Simulation summary

At the EAM (force field) level, D022 TaNi3 (-2.4% biaxial strain in the (100) plane) shows an elastic strain energy of 11.01 meV/atom and a mean in-plane stress (negative in compression) of -6.417 GPa. At the r²SCAN+D3(BJ) level, triclinic NbTe2Br2 (P-1, triclinic) (+1.5% biaxial strain in the (001) plane) shows an elastic strain energy of 3.859 meV/atom and a mean in-plane stress (negative in compression) of 1.367 GPa.